According to r2SCAN, RbB2O3F (P321) has a calculated density of 3.24 g/cm³ and an atomisation energy per atom of 5.91 eV atom⁻¹.